Simulation summary

Crystal & System & Method & Remark & Reaction energy (electronic) [eV] & Δ$_r$G at 200 °C, p$_i$ = 1 bar for every gas [eV] & Δ$_r$G at 300 °C, p$_i$ = 1 bar for every gas [eV] & Δ$_r$G at 400 °C, p$_i$ = 1 bar for every gas [eV] \\
\hline
the reaction MoO2(acac)2(g) + chd(g) → Mo(s) + C6H6(g) + 4 CH3CHO(g) + 2 CO(g) & acac: acetylacetonate, chd: 1,3-cyclohexadiene & rev-vdW-DF2 & this method missed its lab check, putting depositions too far uphill & 5.24 & 0.83 & 0.01 & -0.81 \\